## freestanding HfO2 membrane with (111) faces and 8 cation layers, derived from the polar oIII polymorph (Pca2_1), polar axis c, with 1 × (OH⁻ added on the positive face and H⁺ added on the negative face) per 45 Å² cell
r2SCAN+rVV10 results
remark: not checked against measurements
vertical distance from cation layer 1 to cation layer 2, counted from the surface with positive bound charge: 2.950 Å
vertical distance from cation layer 2 to cation layer 3, counted from the surface with positive bound charge: 2.934 Å
vertical distance from cation layer 3 to cation layer 4, counted from the surface with positive bound charge: 2.938 Å
vertical distance from cation layer 4 to cation layer 5, counted from the surface with positive bound charge: 2.939 Å
vertical distance from cation layer 5 to cation layer 6, counted from the surface with positive bound charge: 2.938 Å
vertical distance from cation layer 6 to cation layer 7, counted from the surface with positive bound charge: 2.943 Å